Si on Hf's site near the interface of HfO2 on Si(001), 6.2 Å into the amorphous HfO2 from interface 1, the upper (001) face of Si against HfO2, at a site bonded to 6 O, Fermi level at the VBM of Si, against Si and hcp Hf
functional: r2SCAN
remark: one site in one model; not converged with the cell's size; not checked against measurements
formation energy for a defect charge of 0: 1.89 eV